First-principles data

compound; case; method; remark; log10 of the equilibrium fractional coverage by the intact molecule, ignoring reactions (250 °C)
amorphous SiO2 with 4.1 OH per nm²; "(ethylcyclopentadienyl)(pyrrolyl)ruthenium adsorbed on a full inhibitor layer of acetic acid (bound by AcOH + OH* → C2H3O2* + H2O; 3.4 per nm²), 1.45 nm² cell, gas at 10 Pa"; transition-state theory on optB88-vdW//r2SCAN+rVV10; "not checked against measurements; one patch of a glass that a learned potential made; the slab has a lower form; with estimated vibrations"; -5.5